First-principles data

CoRuGa2 (space group P4/mmm) / r2SCAN / ρ × λ (worst axis) 15.3 ×10⁻¹⁶ Ω m²
Cr2 Ga1 Mo1 (space group P4$_{2}$/mmc, #131) / r2SCAN / ⟨q$_{Bader}$⟩(Mo) -0.10 e / ⟨q$_{Bader}$⟩(Cr) 0.32 e / ⟨q$_{Bader}$⟩(Ga) -0.55 e
Ce2 P6 Sr3 Zr1 (space group C2/m, #12) / r2SCAN+rVV10 / Ce 5d electron count per atom (filled states) 2.3 / Ce 4f electron count per atom (filled states) 1.0 / Ce 4f-band center vs. VBM (occupied states) -0.62 eV / Zr 4d electron count per atom (filled states) 2.7 / P 3p electron count per atom (filled states) 4.2 / P 3p-band center vs. VBM (occupied states) -1.50 eV
Ge1 Ni2 Y1 (space group Pnma, #62) / r2SCAN / imaginary part of the interband dielectric function at 0.5 eV 41 / imaginary part of the interband dielectric function at 0.75 eV 35 / imaginary part of the interband dielectric function at 1 eV 29 / imaginary part of the interband dielectric function at 1.25 eV 34 / imaginary part of the interband dielectric function at 1.5 eV 32 / imaginary part of the interband dielectric function at 2 eV 22
C24H26N4Ni2O16 (space group P-1) / r2SCAN+rVV10 shifted to the HSE06 gap / RI (long-wavelength limit) 1.75 / electronic contribution to the dielectric constant 3.05 / n at 589 nm 1.79 / double refraction at long wavelengths 0.316 / birefringence (λ = 589 nm) 0.367 / Abbe number 21
K6 O7 Ti2 (space group P2$_{1}$/c, #14) / r2SCAN / V$_{zz}$(Ti) 3.24 ×10²¹ V/m² / asymmetry parameter η of the Ti EFG tensor 0.27 / size of the Ti NMR quadrupolar coupling C$_{Q}$ 19.4 MHz / Ti NQR frequency ν$_{NQR}$ (highest line) 4.12 MHz
Ga1 Pa1 S4 (space group I4$_{1}$/amd, #141) / r2SCAN / r²SCAN bandgap excluding SOC 1.14 eV
F2 Np2 O5 Rb3 (space group Cmmm, #65) / r2SCAN+U / total magnetic moment per atom 0.0 μ_B/atom